DFT results

Crystal & Space group & Functional & Electron effective mass m$_e$* along the b direction [m0] & Electron effective mass along [100] [m0] & Electron effective mass m$_e$* along the c direction [m0] \\
\hline
Ce2USe5 & Pnma & r2SCAN+rVV10 & 0.89 & 1.6 & 1.9 \\